Calculated properties

crystal & functional & new Al–S bond length in the first product [Å] & Al–S Mayer bond order in the first product (new bond) & q_Al (Hirshfeld, product 1) [e] & H-F distance (new bond, second product) [Å] & Mayer bond order of the new H-F bond in the second product \\
\hline
protonolysis reaction AlF₃(g) + CH₃SH(g) → Al(CH₃S)F₂(g) + HF(g) & ωB97X-D3(BJ) & 2.14 & 1.30 & 0.68 & 0.93 & 0.97 \\